First-principles data

Ni7Al [I4/mmm], +1.5% biaxial strain in the (100) plane by DFT-r2SCAN -> DOS within ~0.2 eV of EF 0.946 states/eV per atom, near-EF spin polarization -58.80 %, largest local spin magnetic moment μ_spin 0.758 μ_B, strain-induced change in total energy 3.439 meV atom⁻¹, mean in-plane stress σ∥ (positive = tensile) 3.324 GPa